First-principles data

Task: estimate the PBE+D3(BJ) result for P2S3 (P21/c).
Answer: mean distance from the S site to its 2 nearest neighbours 2.152 Å

Task: estimate the GGA-PBEsol result for TaVS5 (C2/m).
Answer: mean distance from the S site to its 2 nearest neighbours 2.266 Å

Q: What does GGA-PBEsol give for FeKS2 (C2/c)?
A: The mean distance from the S site to its 2 nearest neighbours is 2.171 Å.